Simulation summary

At the PBEsol level, cubic antiperovskite CuNi<sub>3</sub>N shows a density of states within about 0.2 eV of the Fermi level of 0.984 states/eV per atom.
At the HSE06 level, intermetallic SrAu<sub>2</sub> (Fd-3m) shows a density of states within about 0.2 eV of the Fermi level of 0.540 states/eV per atom.
According to BLYP, tetragonal AlAuLaSi2 (I4mm, no. 107) has a density of states within about 0.2 eV of the Fermi level of 0.294 states/eV per atom.
At the HSE06 level, intermetallic HfAgSn (P6<sub>3</sub>mc) (remark: doubtful: the k-mesh, or the interpolation on it, may be too coarse) shows a density of states within about 0.2 eV of the Fermi level of 0.357 states/eV per atom.